When Hf on C's site in C in Fd-3m (neutral, 1e20 defects/cm³) is calculated with PBEsol (partly with r2SCAN force constants) + T-matrix and Boltzmann transport (remark: the same calculation in r2SCAN missed its lab check; from a small supercell, whose images affect the defect strongly), the lattice thermal conductivity κL at 300 K in the mass-only approximation for defect scattering is 496 W/mK and the LTC at 300 K with the defect modelled solely by changes in interatomic force constants is 743 W/mK. We ran DFT-r2SCAN on substitutional W at the In site with added H near the interface between amorphous Al2O3 and bixbyite In2O3(001) (site in bixbyite In2O3, depth 6.6 Å, origin at interface 1) (remark: one site in one model; the passivant doesn't stay bonded at the defect; this method missed its lab check) and found that its O-H bond distance, charge state +4 is 0.973 Å, its harmonic O-H stretch wavenumber, charge state +4 is 3585 cm^-1, its anharmonic O–H stretch-mode frequency at charge state +4 is 3365 cm^-1, its harmonic O-D stretch wavenumber at charge state +4 is 2610 cm^-1 and its ν_anh(O-D), charge +4 is 2493 cm^-1. We ran r2SCAN+rVV10 on a C atom (bonded to 3 H and Si; one of 2 alike) of intact adsorbed SiMe2(NMe2)2 on clean (110) surface of tungsten (θ = 0.88 nm⁻²) (remark: at best metastable, as a reacted form is lower) and found that its minimum bond distance r_min(C–H) is 1.09 Å, its maximum C–H bond length is 1.10 Å, its internuclear distance of the carbon-silicon bond is 1.86 Å and its height along the surface normal, measured from the adsorbate-free slab's topmost heavy atom is 3.3 Å. We ran PBEsol + a Boltzmann size-effect model on ZrNi2Si2 in I4/mmm (no grain boundaries, completely diffuse surface scattering, orientation average) (remark: not checked against measurements; its bulk resistivity comes from a calculation that missed its lab check) and found that its 295 K resistivity of a 5 nm-thick film is 23.0 μΩ·cm, its 295 K resistivity of a 10 nm-thick film is 18.1 μΩ·cm, its 295 K resistivity of a 20 nm-thick film is 15.4 μΩ·cm and its 295 K resistivity of a 50 nm-thick film is 13.9 μΩ·cm. When 2H-phase WS2 (P63/mmc) with 3.12% Nb-for-W substitution (dopant concentration 5.7×10²⁰ cm⁻³) (bulk layered structure, periodically repeated neutral impurities, r2SCAN+rVV10 lattice of the pure host, spin-orbit coupling not included) is calculated with TASK on r2SCAN+rVV10 geometries (remark: not checked against measurements), the hole Fermi energy (Ev − EF) with the acceptors replaced by host atoms and their holes compensated by jellium is 0.371 eV. We ran HSE06-D3(BJ)//r2SCAN+rVV10 on bis(ethylcyclopentadienyl)ruthenium adsorbed on a full inhibitor layer of (dimethylamino)dimethyl(3,3,3-trifluoropropyl)silane (bound by SiMe2(C2H4CF3)(NMe2) + H* → SiC5H10F3* + C2H7N; 0.7 per nm²) on model SiOCH: methylated a-SiO2, 2.8 Si-CH3 nm⁻², 1.4 OH nm⁻² (surface cell area 1.45 nm²) (remark: not checked against measurements; one patch of a glass that a learned potential made; the slab may have a lower form) and found that its energy of molecular adsorption, with negative values meaning bound is -0.80 eV. When the aqueous cleavage of the Si-Si bond of Si(OSiH3)(SiH3)(OH)-SiH3 (a cluster model of silicon with oxygen) by HF (3 additional explicit H₂O, etchant at 1 mol L⁻¹, alternative pathway (associative) rather than the lowest found) is calculated with ωB97M-V/SMD//B3LYP-D4 (remark: this method missed its lab check), the maximum Gibbs energy rise from the reactants or any minimum to a later transition state at 25 °C is 72.9 kJ/mol. When an In atom (neighbours O at 2.03, 2.24, 2.25 and 2.28 Å; H at 1.74 Å; nearest metal Zn at 2.99 Å; 1.74 Å from the defect) at interstitial H (charge -1; as H on metal; nearest metals In at 1.7 Å, Zn at 2.4 Å, Zn at 2.4 Å, Zn at 2.5 Å and In at 2.8 Å) in amorphous In-Ga-Zn oxide (In:Ga:Zn = 3:1:2) is calculated with LAK ΔSCF on r2SCAN geometries (remark: not checked against measurements; a learned potential made the glass; usually not the lowest form at this charge; without the cell's charged background, about 0.2 eV higher per unit of positive charge), the XPS chemical shift ΔEb of the In 3d level relative to its mean in the defect-free film is 0.12 eV.